Calculated properties

formula  system  functional  remark  Mo 3d5/2 binding energy (referenced to the Fermi level, calibrated to one measured line) [eV]  Mo 3d5/2 binding energy shift relative to the substrate peak [eV]
bare Mo(110)  surface Mo atom (bonded to H and 10 Mo, and to Si of the adsorbate; level with the adsorbate-free surface's top heavy atom; one of 2 alike) beside the adsorbed product of the step SiH3(NiPr2) → SiH3* + NiPr2*, coverage 0.89 per nm²  RPBE ΔSCF on r2SCAN+rVV10 geometries  its lab check passed, but had no case like this; the product may have lower forms  227.64  -0.26